At the DFT-r2SCAN level, vacancy-mediated migration of potassium in aluminum (Al) (Fm-3m) (substitutional on the Al site, paired with V_Al) shows a m_K, lowest-energy state of 0 Bohr magnetons, a ΔV_rel (ground state) of 19.0 Å3 and a shortest K–Al interatomic distance in the most stable configuration of 2.84 Å.